{"formula": "α-Al2O3", "case": "aluminum-site rhodium (Rh_Al)", "xc": "DD-RSH-CAM", "dNN(Rh–O) at q = -2 [Å]": 2.13, "displacement of Rh from the lattice site in charge state -2 [Å]": 0.09, "dNN(Rh–O) at q = -4 [Å]": 1.93, "displacement of Rh from the lattice site in charge state -4 [Å]": 0.94}
{"formula": "ZnInGaO4", "sg": "#160", "case": "indium-site rhodium (Rh_In)", "xc": "DD-RSH-CAM", "dNN(Rh–O) at q = +4 [Å]": 1.87, "displacement of Rh from the lattice site in charge state +4 [Å]": 0.11, "dNN(Rh–O) at q = +2 [Å]": 1.86, "displacement of Rh from the lattice site in charge state +2 [Å]": 0.02, "dNN(Rh–O) at q = +1 [Å]": 1.99, "displacement of Rh from the lattice site in charge state +1 [Å]": 0.02}